DFT results

cubic Y₂O₃, Hf_Y–Hf_Y complex, charge -1, spin 1/2, on the Y site with 6 O at a mean 2.28 Å and the Y site with 6 O at a mean 2.28 Å, about C1 symmetry, nucleus: Y with 6 O at 2.27 to 2.39 Å, with the most spin | DD-PBE0 on HSE06 geometries | Voronoi spin population of the atom: 0.171 electrons
Zr (#194), vacancy-assisted zinc migration, substituting for Zr, as a complex with a vacant Zr site | r²SCAN | local magnetic moment on Zn in the most stable configuration: 0.01 μB | ΔV_rel (ground state): -19.9 Å3 | d_min(Zn-Zr) in the lowest-energy configuration: 3.06 Å
rhombohedral AlF₃, Nb_Al center | HSE | maximum stable charge state: 2 e | minimum stable charge state: -1 e
SrZrO₃–BaZrO₃ perovskite superlattice with (110) orientation, 1/1 periodicity in cation planes, stress-free P42mc structure, pseudocubic frame with a ≤ b | LDA (remark: not checked against measurements; functionals disagree on whether it's polar) | avg. Zr polar shift ∥ a: 0.000 Å | mean polar displacement Δ_Zr along b: 0.000 Å | mean polar off-centring of zirconium along the c axis: 0.024 Å
gallium zinc oxide (amorphous, 5 Ga per 1 Zn), H atom (of a hydroxyl; nearest O at 0.966 and 1.94 Å; its O has Ga at 1.96 Å (which has 4 O), Ga at 2.04 Å (5 O)) at interstitial H (charge -1; as a hydroxyl; nearest metals Ga at 2.5 Å, Zn at 2.5 Å, Ga at 2.6 Å, Ga at 2.7 Å and Ga at 2.9 Å) | LAK on r2SCAN geometries (remark: such values missed their lab check, which had only other elements; a learned potential made the glass; metals trap two of the electrons) | ²H QCC (C_Q): 0.284 MHz | electric-field-gradient (EFG) asymmetry η: 0.07
a Si dangling bond (backed by two Si and one O) near the interface of HfSiO4 on Si(001), 0.7 Å into the Si from interface 1, the upper (001) face of Si against HfSiO4, total charge -1, reaction: Si-H → H in one of that atom's back bonds | HISS + transition-state theory with a kT/h prefactor (remark: one path at one site in one model; a carrier stays in the bands, so the reacting atoms have another charge; the same calculation in HSE06 missed its lab check) | common logarithm of the forward rate coefficient in s⁻¹, with zero-point correction, at 125 °C: -14.7 | common logarithm of the forward rate coefficient in s⁻¹, with zero-point correction, at 400 °C: -3.2
ordered In₀.₅Al₀.₅P (#115), Rh_Al center | r2SCAN with HSE06 band edges (remark: less sure for a partly filled d or f shell) | (1−/2−) defect level above the top of the valence band: 1.95 eV | (1−/2−) defect level below the bottom of the conduction band: 0.32 eV
α-cristobalite SiO2(101) with 4.9 single silanols per nm², C atom (in a molecule with no bond to the surface; bonded to 3 H and C; one of 3 alike) of intact adsorbed tBuOH, coverage 0.61 per nm² | PBEsol ΔSCF on r2SCAN+rVV10 geometries (remark: not checked against measurements) | core-level C 1s binding-energy shift (relative to C bonded to 3 H and C in gaseous tBuOH): 0.11 eV
non-crystalline MgSiO₃, one H2O molecule, at one cell's bottleneck, in a ring of 2 Mg, 5 Si and 7 O atoms, centred 1.65 Å from the nearest atom of the undisturbed glass, closest contact H to O 1.65 Å | transition-state theory on r2SCAN+rVV10 (remark: not checked against measurements; a learned potential made the glass; may hold only below about 10^-10 Pa; for the intact gas, which may also react with the glass; a lower path may be missing; uncertain by an order of magnitude or more; a real film may be far more permeable) | log10 permeability coefficient (mol m⁻¹ s⁻¹ Pa⁻¹) for that cell at 25 °C, dilute gas: -26.4
baddeleyite-type HfO₂, Hᵢ–In_Hf complex, M_tot = 1 μ_B at q = -1, M_tot = 0 μ_B at q = -2, metastable state at q = -2 | DD-r2SCAN (remark: one charge is never the lowest (negative U); a lower electronic state was found; the pair isn't bound at some charges; such barriers missed their lab check, and real ones can be far lower) | classical activation energy for electron capture at charge -1, from the CC diagram: 0.07 eV | Marcus barrier for conduction-band electron capture by the -1 charge state: 0.08 eV
an extra Cr atom in hydrogenated amorphous silicon nitride (SiN:H) with 20% H, charge +3, Fermi level at mid-gap, mean over cells' lowest sites | DD-PBE0 on r2SCAN geometries (remark: not checked against measurements; the glass is a bond-switching model; the glass settled further in some cells; the guest binds to a flaw of the glass in some cells) | solution energy relative to an isolated Cr atom: 0.85 eV
BaZrO3 (Pm-3m), cubic perovskite structure, in tension along [100], other stresses relaxed | r²SCAN (remark: past the first instability in r2SCAN) | lateral strain normal to both the tensile axis and [010] at 20% elongation: -3.0 % | lateral strain normal to both the tensile axis and [010] at 22.5% elongation: -3.2 % | lateral strain normal to both the tensile axis and [010] at 25% elongation: -3.4 % | lateral strain normal to both the tensile axis and [010] at 27.5% elongation: -3.7 %
In-Ga-Zn oxide (amorphous, 5:1:6 metal atomic ratio), O atom (bonded to 2 In and 3 Zn; 2.72 Å from the defect) at an O vacancy holding two H (charge +2; as one H on metal and a hydroxyl; the missing O was bonded to 1 In and 2 Zn; nearest metals Zn at 1.9 Å, Zn at 2.0 Å, In at 2.2 Å, Zn at 2.7 Å and Zn at 3.1 Å) | LAK on r2SCAN geometries (remark: such values missed their lab check; a learned potential made the glass) | oxygen-17 quadrupolar coupling C_Q: 1.98 MHz
B/Gd co-substituted AlN in the layered hexagonal phase, kept flat, with cation-site fractions of 12.5% and 12.5%, respectively, stress-free, Al₃₆B₆Gd₆N₄₈ SQS supercell, one configuration | r2SCAN+rVV10 (remark: not checked against measurements) | relative energy with respect to the wurtzite phase: 292.8 meV per formula unit
reaction Ti(CH3CH(CH3)O)3* → TiO(CH3CH(CH3)O)2* + CH3CHCH3* on N/Ti-terminated TiN(100) | harmonic transition-state theory on r2SCAN+rVV10//rev-vdW-DF2 (remark: the same calculation in rev-vdW-DF2 missed its lab check on barriers) | base-10 logarithm of the forward reaction rate constant in s⁻¹ at 200 °C: 6.0 | base-10 logarithm of the forward reaction rate constant in s⁻¹ at 300 °C: 7.2 | base-10 logarithm of the forward reaction rate constant in s⁻¹ at 400 °C: 8.1 | lg(k_rev/s⁻¹) at 300 °C, site-normalised, unit coverages: -1.3
hydroxylated anatase TiO₂ (001) facet with 4.7 singly coordinated OH groups per nm², C atom (bonded to 3 H and C; one of 3 alike) of intact adsorbed NEt3, 0.78 nm⁻² coverage | HSE06 ΔSCF on r2SCAN+rVV10 geometries (remark: the real surface's full reconstruction is left out; at best metastable, as a reacted form is lower) | C 1s core-level binding energy (CLBE, from the surface's pre-adsorption vacuum level, aligned to one measured peak): 290.09 eV
indium gallium oxide (amorphous, 1 In per 5 Ga), H atom (neighbours Ga at 1.62 Å (which has 3 O), In at 2.19 Å (5 O); nearest O at 2.57 and 2.75 Å) at an O vacancy holding one H (charge +1; as H on metal; the missing O was bonded to 1 In and 2 Ga; nearest metals Ga at 1.9 Å, Ga at 2.1 Å, In at 2.2 Å, Ga at 3.6 Å and Ga at 3.6 Å) | LAK on r2SCAN geometries (remark: such values missed their lab check, which had only other elements; a learned potential made the glass) | ²H QCC (C_Q): 0.069 MHz | electric-field-gradient (EFG) asymmetry η: 0.24
elementary step SiHN(C(CH₃)(NCH₃))(CH₃)* → SiN(C(CH₃)(NCH₃))(CH₃)* + H* on CoSi₂(110) with mixed Co/Si termination | rev-vdW-DF2 | Si-H bond length in the transition state (breaking bond): 2.08 Å | transition-state imaginary-mode wavenumber with immobile slab atoms, sign dropped: 523 cm⁻¹ | Bader charge on the adsorbate in the transition state (net): -1.09 e | ZPE correction to the forward barrier: -0.09 eV
As-vacancy defect near the interface of pseudomorphically strained In₀.₅Ga₀.₅P on GaAs(001), 2.1 Å inside the GaAs layer from interface no. 1, 4-fold Ga coordination | TASK (remark: one site in one model; the defect moves or rebonds away from this site; includes a wider rearrangement of the stack; not converged with the cell's size; the same calculation in HSE06 missed its lab check) | effective electron correlation energy, U_eff, of the defect in charge state -2: -0.67 eV
CH₂NH₂* on Si-terminated Mo₅Si₃(110) | rev-vdW-DF2 | q_Bader(ads): -0.27 e | change in work function due to adsorption of one adsorbate per 1.01 nm²: -0.62 eV | maximum harmonic vibrational wavenumber of the adsorbate: 3407 cm⁻¹
a single Fe adatom on Re(0001) | r2SCAN+rVV10 (remark: this method missed its lab check on metal adatoms) | adsorption energy relative to the free atom (negative = bound): -4.241 eV
atomic H adsorbed on Al-terminated RuAl(100) precovered with 1.9 chd per nm², 1.61 nm² cell, chd: 1,3-cyclohexadiene | optB88-vdW//rev-vdW-DF2 (remark: the same calculation in rev-vdW-DF2 missed its lab check on clean surfaces; the program warned about an electronic state; the clean surface's cell may differ in width) | coverage-induced change in adsorption energy from the clean surface (positive if weaker): 0.05 eV
YAG (Y3Al5O12) (Ia-3d), Mg on Y's site | DD-RSH-CAM | Mg dopant offset from the lattice site at q = +1: 0.65 Å
splitting of surface-bound CH₃CH(CH₃)OH into surface-bound CH₃C(CH₃)OH and one H adatom on Mo(110) with C6H5C2H5 preadsorbed at an areal density of 1.7 nm⁻², 1.75 nm² cell, PhEt: ethylbenzene | harmonic transition-state theory on r2SCAN+rVV10//rev-vdW-DF2 (remark: the same calculation in rev-vdW-DF2 missed its lab check on clean surfaces' barriers; the search may have missed a lower arrangement of the layer; may be too fast, as any rise to the separated fragments isn't counted) | base-10 logarithm of the forward reaction rate constant in s⁻¹ at 200 °C: 3.5 | base-10 logarithm of the forward reaction rate constant in s⁻¹ at 300 °C: 5.1 | base-10 logarithm of the forward reaction rate constant in s⁻¹ at 400 °C: 6.3
Nb (Im-3m), Ir on Nb's site at the 1/2⟨111⟩ screw dislocation, Burgers vector 1/2⟨111⟩, line along ⟨111⟩, one defect per 8.5 Å of line | GGA-PBEsol | nearest-neighbor distance of Ir in the bulk: 2.80 Å | net charge on the iridium atom from Löwdin population analysis, in the bulk: 0.27 e
single cobalt adatom at a close-packed step of Pt(100) | transition-state theory on r2SCAN+rVV10 (remark: this method missed its lab check on barriers; the prefactor is assumed, and may be tenfold off) | rate constant k(25 °C) per path for descent of the step by the exchange mechanism: 0.038 s⁻¹ | rate constant k(100 °C) per path for descent of the step by the exchange mechanism: 26 s⁻¹ | rate constant k(250 °C) per path for descent of the step by the exchange mechanism: 44000 s⁻¹ | rate constant k(400 °C) per path for descent of the step by the exchange mechanism: 2.7e+06 s⁻¹
a-Al₂O₃ functionalized with OH at 7.2 groups/nm², N atom (bonded to 2 C and Mo, and to Al of the surface) of intact adsorbed Mo(NtBu)2(NMe2)2, 0.45 nm⁻² coverage | r2SCAN ΔSCF on r2SCAN+rVV10 geometries (remark: its lab check passed, but had no case like this; one small patch, and a learned potential made the glass; the surface is metastable, as it has a lower form; at best metastable, as a reacted form is lower; a bond of the surface opens) | N 1s core-level binding energy (CLBE, from the surface's pre-adsorption vacuum level, aligned to one measured peak): 403.99 eV
single Ta adatom on Co(0001) with both in-plane lattice constants reduced by 1.5% | RPBE | d_TS(ad–Co), shortest, lowest-barrier hop: 2.23 Å | adatom z coordinate at the saddle point of the easiest hop, with the clean surface's topmost atom at z = 0: 1.75 Å | Bader charge at the transition state of the lowest-barrier hop: 0.68 e | Hirshfeld spin moment (absolute value) of the diffusing adatom at the top of the lowest hopping barrier: 0.82 μB
dissociation of adsorbed SiH₃N(CH₃)₂ into adsorbed SiH₂N(CH₃)₂ and H on Co/Si-terminated CoSi(100) at a preadsorbed Si coverage of 13.7 nm⁻², slab area 1.17 × 10⁻¹⁴ cm² per cell | rev-vdW-DF2 (remark: this method missed its lab check on clean surfaces' barriers) | activation energy from the adsorbed reactant: 0.79 eV | E_a,app (from the gas-phase reactant): -0.18 eV
wurtzite GaN, Cd_Ga–Ca_Ga complex, lowest-energy configuration for each charge state | DD-r2SCAN (remark: the spin is unsure; not checked against measurements) | acceptor ionization energy (0/1−): 0.69 eV | pressure derivative of the (0/-1) level position above the valence-band maximum: -2 meV/GPa | d[E_C − ε(0/-1)]/dP: 40 meV/GPa
hydroxylated rutile SnO₂(110) with 4.7 terminal and 4.7 bridging OH groups per nm², reaction O-H* + O-SnBr3* → (O)2SnBr2* + HBr (later ligand exchange; following O-H* + SnBr4 → O-SnBr3* + HBr; the grafted Sn is bonded to one O and one OH of the surface), slab model with a 1.29 nm² lateral cell | r2SCAN+rVV10 (remark: sensitive to the slab's thickness) | transition-state interatomic distance of the H–Br bond made in the reaction: 1.43 Å | transition-state interatomic distance of the Sn–O bond made in the reaction: 1.96 Å | TS bond length of the O–H bond that is cleaved: 2.44 Å | TS bond length of the Sn–Br bond that is cleaved: 4.20 Å | lower limit of the transition-state imaginary frequency: 175 cm⁻¹
indium gallium oxide (amorphous, 1 In per 2 Ga), 14 non-hydroxyl O atoms (those within 4 Å of the defect) at interstitial H (charge -1; as a hydroxyl; nearest metals In at 2.5 Å, In at 2.5 Å, In at 2.5 Å, Ga at 2.9 Å and Ga at 3.1 Å) | r²SCAN (remark: not checked against measurements; a learned potential made the glass; metals trap two of the electrons, and in HSE06 such forms are almost never as stable as charge +1; includes a lasting rearrangement of the glass; without the cell's charged background, about 0.2 eV higher per unit of positive charge) | mean initial-state chemical shift in O 1s binding energy with respect to the same sites in the defect-free host: 0.13 eV